{"formula": "clean Cu(111)", "case": "HfCl4 adsorbed on a full inhibitor layer of hexanethiol (bound by HexSH → C6H13S* + ½ H2; 6.1 per nm²), 1.48 nm² supercell", "xc": "optB88-vdW//r2SCAN+rVV10", "remark": "not checked against measurements", "adsorption energy for molecular (undissociated) adsorption, negative if favourable [eV]": -0.39}
{"formula": "amorphous Si3N4 surface with 4.3 NH2 nm⁻² and 4.3 NH nm⁻²", "case": "SiH2I2 adsorbed, 1.16 nm² supercell", "xc": "ωB97M-V//r2SCAN+rVV10", "remark": "not checked against measurements; one patch of a glass that a learned potential made; the adsorbed molecule has a nearly broken bond; the slab has a lower form", "adsorption energy for molecular (undissociated) adsorption, negative if favourable [eV]": -1.14}
{"formula": "a-SiO2 (4.1 OH/nm²)", "case": "SiH3(NSi2H6) adsorbed, 1.45 nm² supercell", "xc": "rev-vdW-DF2//r2SCAN+rVV10", "remark": "not checked against measurements; one patch of a glass that a learned potential made; the slab has a lower form", "adsorption energy for molecular (undissociated) adsorption, negative if favourable [eV]": -0.66}
{"formula": "clean Ru(0001)", "case": "(ethylcyclopentadienyl)(pyrrolyl)ruthenium adsorbed on a full inhibitor layer of aniline (bound by aniline → C6H6N* + ½ H2; 1.9 per nm²), less one molecule per cell,, 1.57 nm² supercell", "xc": "optB88-vdW//r2SCAN+rVV10", "remark": "not checked against measurements", "adsorption energy for molecular (undissociated) adsorption, negative if favourable [eV]": -3.26}
{"formula": "clean W(110)", "case": "tris(dimethylamino)silane adsorbed, 1.13 nm² supercell", "xc": "rev-vdW-DF2//r2SCAN+rVV10", "remark": "this method missed its lab check on desorption", "adsorption energy for molecular (undissociated) adsorption, negative if favourable [eV]": -1.90}
{"formula": "a-Al2O3 (7.2 OH/nm²)", "case": "trimethylaluminium adsorbed on a full inhibitor layer of aniline (bound by aniline + OH* → C6H6N* + H2O; 4.5 per nm²), 1.11 nm² supercell", "xc": "optB88-vdW//r2SCAN+rVV10", "remark": "not checked against measurements; one patch of a glass that a learned potential made; the slab has a lower form", "adsorption energy for molecular (undissociated) adsorption, negative if favourable [eV]": -0.53}
{"formula": "bare Mo(110)", "case": "1,3-diisopropylimidazol-2-ylidene adsorbed, 1.12 nm² cell", "xc": "rev-vdW-DF2//r2SCAN+rVV10", "remark": "this method missed its lab check on desorption", "adsorption energy for molecular (undissociated) adsorption, negative if favourable [eV]": -3.52}
{"formula": "amorphous Ta2O5 with 4.7 OH per nm²", "case": "HfCl4 adsorbed on a full inhibitor layer of aniline (bound by aniline + OH* → C6H6N* + H2O; 3.9 per nm²), less one molecule per cell,, 1.27 nm² cell", "xc": "ωB97M-V//r2SCAN+rVV10", "remark": "not checked against measurements; one patch of a glass that a learned potential made; the slab has a lower form", "adsorption energy for molecular (undissociated) adsorption, negative if favourable [eV]": -1.31}
{"formula": "amorphous HfO2 with 6.7 OH per nm²", "case": "bis(cyclopentadienyl)dimethylhafnium adsorbed, 1.19 nm² cell", "xc": "HSE06-D3(BJ)//r2SCAN+rVV10", "remark": "not checked against measurements; one patch of a glass that a learned potential made", "adsorption energy for molecular (undissociated) adsorption, negative if favourable [eV]": -1.51}
{"formula": "clean TiN(100)", "case": "(2,4-dimethylpentadienyl)(ethylcyclopentadienyl)ruthenium adsorbed on a full inhibitor layer of aniline (bound by aniline → C6H6N* + ½ H2; 4.5 per nm²), less one molecule per cell,, 1.78 nm² supercell", "xc": "optB88-vdW//r2SCAN+rVV10", "remark": "not checked against measurements; its electronic state is in doubt", "adsorption energy for molecular (undissociated) adsorption, negative if favourable [eV]": -0.95}